surface step C2H2* + O* → CHC* + OH* on the (211) face of iridium
functional: rev-vdW-DF2
remark: this method missed its lab check
activation energy Ea (reference: reactants adsorbed separately): 1.93 eV

elementary step cyclo[C(C(C)(CH3))CHCC(C)CHCH]* + O* -> cyclo[C(C(C)(CH2))CHCC(C)CHCH]* + OH* on the Ru(10-11) surface
functional: optB88-vdW//rev-vdW-DF2
remark: the same calculation in rev-vdW-DF2 missed its lab check
activation energy Ea (reference: reactants adsorbed separately): 1.66 eV

reaction Al(C2H5)3Cl* + Ti(N(CH3)2)2Cl* → Ti(N(CH3)2)2(C2H5)Cl* + Al(C2H5)2Cl* on Al-terminated γ-TiAl(110)
functional: RPBE//rev-vdW-DF2
remark: DFT didn't follow the whole path
activation energy Ea (reference: reactants adsorbed separately): 1.54 eV

the reaction CH2C(O)CHC(CH2)O* + O* → CH2C(O)CHC(CH)O* + OH* on Co(0001)
functional: RPBE//rev-vdW-DF2
activation energy Ea (reference: reactants adsorbed separately): 1.54 eV